formula & symmetry & system & functional & remark & result \\
\hline
AlN (aluminum nitride) & - & nearest-neighbor Mg$_{Al}$–V$_{N}$ pair, charge -1, spin 1/2, about Cs symmetry, nucleus: N with 4 Al at 1.87 to 1.91 Å, 4.87 Å from the atom with the most spin, mean of 2 alike & r2SCAN on HSE06 geometries & in a test radical the isotropic part was over 25% off the all-electron value & a$_{iso}$(¹⁴N) 23.4 MHz; ¹⁴N dipolar HFCC A$_{dip}$ (A∥ = A$_{iso}$ + 2A_dip) 1.99 MHz \\
wurtzite GaN & P63mc & Ca on Ga's site next to Cd on Ga's site, charge -1, spin 1/2, about Cs symmetry, nucleus: N with 4 Ga at 1.93 to 1.96 Å, 2.91 Å from the atom with the most spin, mean of 2 alike & PBEsol on HSE06 geometries & - & a$_{iso}$(¹⁴N) 1.47 MHz; ¹⁴N dipolar HFCC A$_{dip}$ (A∥ = A$_{iso}$ + 2A_dip) 2.29 MHz; ¹⁴N NQCC 0.32 MHz; integrated spin magnetization in the atom's Voronoi volume 0.042 electrons \\